| Formula | System | Theory | Remark | Rh-Rh bond length (min) [Å] | Largest bond length d(Rh–Rh) [Å] | d(Rh–In_ads) [Å] |
|---|---|---|---|---|---|---|
| pristine rhodium (111) substrate | surface Rh atom (bonded to 9 Rh, and to In of the adsorbate; 0.1 Å below the adsorbate-free surface's top heavy atom; one of 3 alike) beside intact adsorbed InCl3, 1.01 nm⁻² coverage | r2SCAN+rVV10 | at best metastable, as a reacted form is lower | 2.59 | 2.78 | 2.70 |